When an O atom (bonded to 1 Ga and 3 Zn; 2.76 Å from the defect) at an O vacancy with one H 3.9 Å away (charge -1; as H on metal; the missing O was bonded to 1 Ga and 3 Zn; the metals nearest to the vacant site are Zn at 1.5 Å, Zn at 1.6 Å, Zn at 1.8 Å, Zn at 2.0 Å and Zn at 3.3 Å) in amorphous Ga-Zn oxide (Ga:Zn = 1:2) is calculated with DFT (r2SCAN) (remark: such values missed their lab check; a learned potential made the glass; metals trap two of the electrons, and in HSE06 such forms are almost never as stable as charge +1), the ¹⁷O QCC (C_Q) is -1.91 MHz and the EFG tensor asymmetry is 0.89.